{"formula": "SnSe2 (stannic selenide)", "sg": "P63/mmc", "xc": "DFT (r2SCAN)", "optical reflectivity at a wavelength of 589 nm [%]": 35.60, "refractive index at 589 nm": 2.735, "refractive index at 193 nm": 1.161, "k (193 nm)": 2.820, "expt.": "SnSe2 (P-3m1): refractive index 2.88 (along c)"}